Simulation summary

crystal & space group & case & theory & remark & result \\
\hline
gaseous ZrCl2 & - & name: zirconium dichloride & ωB97X-D3(BJ) & - & harmonic frequency 1 of 3 (lowest to highest) 50 1/cm; harmonic frequency 2 of 3 (lowest to highest) 362 1/cm; harmonic frequency 3 of 3 (lowest to highest) 413 1/cm \\
hydroxylated α-Al$_{2}$O$_{3}$(0001) (15.3 bridging OH/nm²) & - & Zn atom (in C2H5Zn; bonded to C, and to 3 O of the surface) of the adsorbed product of the step O-H* + ZnEt2 → O-ZnEt* + C2H6, at a coverage of 0.73/nm² & r²SCAN+rVV10 & the product may have lower forms & interatomic distance between bonded Zn and C atoms 1.93 Å; shortest Zn–O_surf bond distance 1.85 Å; d$_{max}$(Zn–O) to the surface 2.28 Å; height h above the top non-H atom of the adsorbate-free slab 1.5 Å \\
Ru(acac) adsorbed on Ru(10-15) & - & acac: acetylacetonate & r²SCAN+rVV10//rev-vdW-DF2 & the same calculation in rev-vdW-DF2 missed its lab check & formation energy (reference phases: Ru(s), CH$_{4}$(g), H$_{2}$O(g), H$_{2}$(g)) 3.73 eV \\
*SiH$_{4}$ → *SiH$_{3}$ + *H on Mo(110) predosed with bromine to 6.2 atoms nm⁻² & - & simulation cell of 1.12 nm² in the surface plane & r²SCAN+rVV10//rev-vdW-DF2 & the same calculation in rev-vdW-DF2 missed its lab check on clean surfaces' barriers; an adsorbed state may be short-lived; it may split as it lands & reaction barrier measured from the adsorbed reactant 0.08 eV \\
β-Si3N4 & P63/m & C on Si's site next to O on N's site, in its lowest form at each charge & DD-r²SCAN & not checked against measurements & relaxation volume for q = -1, E$_{F}$ at the VBM -3.6 Å^3; V$_{rel}$ (q = -1, E$_{F}$ = CBM) -5.8 Å^3; biaxial strain coefficient of the formation energy ((001) plane, tensile strain positive) in charge state -1, Fermi energy at the valence-band maximum 141 meV/%; strain derivative of the defect formation energy for uniaxial stress along [100] (tensile strain positive), charge state -1, E$_{F}$ at the VBM, minimum over defect orientations 38 meV/%; maximum strain derivative of the defect formation energy over orientations, uniaxial tension along [100], charge state -1, Fermi level at the VBM 44 meV/% \\
pristine Pt(111) & - & reaction MoO2Cl2 → MoO2Cl* + Cl* at a full inhibitor layer of aniline (bound by aniline → aniline*; 1.8 per nm²), less one molecule per cell,, lateral cell area 1.67 nm², under 10 Pa of gas & transition-state theory on rev-vdW-DF2//r²SCAN+rVV10 & not checked against measurements; the product can fall back, so it assumes a further step that takes 1 s; with estimated vibrations & log10(r$_{net}$ / s⁻¹) per site at 250 °C, competing reactions neglected 2.4; log10(r$_{net}$ / s⁻¹) per site at 400 °C, competing reactions neglected 0.4; log10(r$_{net}$ / s⁻¹) per site at 550 °C, competing reactions neglected -2.0 \\
amorphous mixed oxide of indium, gallium and zinc in the atomic proportions 4:1:1 & - & O atom (of a hydroxyl; neighbours In at 2.20 Å (which has 6 O), Zn at 2.23 Å (4 O), In at 2.33 Å (6 O); H at 0.974 Å; 0.97 Å from the defect) at interstitial H (charge +1; as a hydroxyl; nearest metals In at 2.6 Å, Zn at 2.6 Å, In at 2.7 Å, In at 2.8 Å and Ga at 3.2 Å) & LAK ΔSCF on r²SCAN geometries & a learned potential made the glass; without the cell's charged background, about 0.2 eV higher per unit of positive charge & O 1s XPS binding energy shift vs. the mean over O atoms in the defect-free film 2.24 eV \\
monoclinic (P21/c) HfO2 with Gd on 12.5% of the cation sites, Ge on 6.25% of the cation sites and compensating vacancies on 3.12% of the O sites & - & stress-free, one quasi-random Hf26Gd4Ge2O62 cell & LDA & not checked against measurements; a more distorted form of the stress-free monoclinic phase is lower & average high-frequency dielectric constant ε$_{∞}$ 4.82 \\
4H-SiC & P63mc & vacancy of C next to a vacancy of Si, 4H polytype, charge -1, spin 1/2, on the quasi-cubic site of C and the quasi-cubic site of Si, about Cs symmetry, nucleus: Si with 4 C at 1.81 to 1.91 Å, 3.67 Å from the atom with the most spin, mean of 2 alike & HSE06 & the isotropic part lacks core polarization & ²⁹Si HFC A$_{xx}$ (principal value of smallest magnitude) 5.05 MHz; median-magnitude eigenvalue of A(²⁹Si) 5.60 MHz; ²⁹Si principal hyperfine coupling constant of largest magnitude 5.72 MHz \\
aqueous cleavage of the Si-Si bond of SiH(OSiH3)(SiH3)-SiH3 (a cluster model of silicon's native oxide) by F⁻ & - & 3 additional explicit water molecules, 1 M etchant, associative mechanism & LC-ωPBE-D3(BJ)/SMD//B3LYP-D4 & this method missed its lab check; the change with temperature is unreliable; B3LYP-D4 and ωB97M-V disagree, so the saddle may be misplaced & log10 of the Eyring rate constant per bond (s⁻¹) at 80 °C and 1 M etchant -1.7 \\
cubic Sc$_{2}$O$_{3}$ & - & interstitial P & r²SCAN with HSE06 band edges & a lower state may be missing; the guest may have taken a host atom's site & 0–0 transition energy for hole capture starting from charge state -3 4.06 eV; relaxation energy for hole capture in charge state -3 1.04 eV; luminescence band width at 300 K for capture of a hole by the defect with charge -3 0.64 eV \\
GaN (gallium nitride) & - & substitutional Si on the Ga site, charge state +1, free-carrier scattering neglected, defect concentration 1 × 10²⁰ cm⁻³, directionally averaged & r²SCAN + T-matrix and Boltzmann transport & this method missed its lab check on dopants that give free carriers; the defect's scattering is probably a little low & phonon thermal conductivity at 300 K with defect-induced force-constant changes but no mass difference 188 W/m-K \\
non-crystalline TiO$_{2}$ with 4.1 surface OH groups per square nanometer & - & reaction Mo(cht)(CO)3 → Mo(cht)(CO)2* + CO (Mo(cht)(CO)3 = tricarbonyl(cycloheptatriene)molybdenum), lateral cell area 1.46 nm², under 10 Pa of gas & transition-state theory on optB88-vdW//r²SCAN+rVV10 & r2SCAN+rVV10 missed its lab check on sticking probabilities; one patch of a glass that a learned potential made; with estimated vibrations & log10(r$_{net}$ / s⁻¹) per site at 150 °C, competing reactions neglected -8.1; log10(r$_{net}$ / s⁻¹) per site at 250 °C, competing reactions neglected -6.9; log10(r$_{net}$ / s⁻¹) per site at 350 °C, competing reactions neglected -6.1; log10(r$_{net}$ / s⁻¹) per site at 450 °C, competing reactions neglected -5.4 \\
SiCl$_{2}$N(CH$_{3}$)$_{2}$ adsorbed on the (131) surface of C54-phase TiSi$_{2}$ with mixed Si/Ti termination (lattice parameters a < b < c) & - & - & RPBE//rev-vdW-DF2 & the same calculation in rev-vdW-DF2 missed its lab check; some starts fell apart, so it may be short-lived & formation energy relative to CH$_{4}$(g), NH$_{3}$(g), SiH$_{4}$(g), HCl(g) and H$_{2}$(g) -0.31 eV \\
the reaction SiHCl3* → SiCl3* + H* on Si-terminated HfSi(210) (axes b < c < a) & - & - & r²SCAN+rVV10//rev-vdW-DF2 & the same calculation in rev-vdW-DF2 missed its lab check; it probably has a faster way to split & reaction barrier measured from the adsorbed reactant 0.02 eV; apparent activation energy relative to the gas-phase reactant -1.70 eV \\
the second transition state in the aqueous cleavage of the Si-N bond of Si(NHSiH3)(NH2)2-NHSiH3 (a cluster model of silicon nitride) by H3PO4 & - & 3 further explicit waters, etchant at 1 mol/L, associative path; at this point: 2 H transfers & ωB97M-V/SMD//B3LYP-D4 & - & bond order (Wiberg) of the Si–N linkage to the departing fragment 0.62; q$_{IAO}$(central Si) 1.71 e; IAO partial charge of the leaving nitrogen atom -1.08 e \\